Simulation summary

[r2SCAN on HSE06 geometries] 4H-silicon carbide, boron–boron complex (B_{C}–B_{C}), 4H polytype, charge +1, spin 1/2, on the quasi-cubic site of C and the quasi-cubic site of C, about C1 symmetry, nucleus: Si with 3 C at 1.88 to 1.89 Å and 1 B at 1.97 Å, 1.97 Å from the atom with the most spin (remark: probably depends on the cell's size): spin-up minus spin-down electron count in the atom's Voronoi cell = 0.019 electrons
[HSE06] c-silicon, gold interstitial defect (Au_{i}), charge 0, spin 1/2, about Td symmetry, nucleus: Si with 4 Si at 2.35 to 2.44 Å and 1 Au at 2.77 Å, 2.77 Å from the atom with the most spin, mean of 6 alike (remark: this charge is never the stable one; probably depends on the cell's size): spin-up minus spin-down electron count in the atom's Voronoi cell = 0.013 electrons, integrated s spin density inside the atomic PAW sphere = 0.002 electrons, atomic d spin population ρ_d (PAW sphere) = 0.002 electrons
[r2SCAN on HSE06 geometries] monoclinic HfO2 [P21/c], N on O's site next to Si on Hf's site, charge +2, spin 1/2, on the O site with 3 Hf at a mean 2.08 Å, about C1 symmetry, nucleus: N with 1 O at 1.36 Å, 1 Si at 1.82 Å and 1 Hf at 2.22 Å, part of the defect and with the most spin: spin-up minus spin-down electron count in the atom's Voronoi cell = 0.732 electrons
[r2SCAN on HSE06 geometries] α-quartz silica [P3221], fluorine–tin complex (F_{O}–Sn_{Si}), charge 0, spin 1/2, about C1 symmetry, nucleus: Si with 4 O at 1.59 to 1.62 Å, 3.31 Å from the atom with the most spin: spin-up minus spin-down electron count in the atom's Voronoi cell = 0.005 electrons